Computed values

Crystal & Space group & Theory & Remark & net magnetic moment μ [Bohr magnetons per atom] \\
\hline
AgLi$_2$Sb & F-43m & r2SCAN+rVV10 & - & 0.00 \\
GaNi$_4$N & Cmmm & r2SCAN & the magnetic order is undecided & 0.00 \\
AlNaTe$_2$ & Fdd2 & r2SCAN+rVV10 & - & 0.00 \\
BeIn2S4 & I-4 & r2SCAN+rVV10 & - & 0.00 \\